We ran DFT (PBEsol) on triclinic GaAl3P4S12Se4 (space group P1) and found that its directionally averaged hole effective mass (harmonic mean) is 0.780 mₑ and its median of the energy distribution of optical transitions is 5.474 eV.
When HfZrMoS6 (space group P-31m) is calculated with r2SCAN+D3(BJ), the formation enthalpy is -1.43 eV per atom.
We ran DFT (PBEsol) on cubic VCsCl6 (space group F-43m) and found that its formation enthalpy is -1.32 eV per atom.
When rhombohedral CuRu3Y2 (space group R-3m) (biaxially strained by +3.6% in the (0001) plane) is calculated with DFT (PBEsol), the V/N is 17.5 A^3/atom.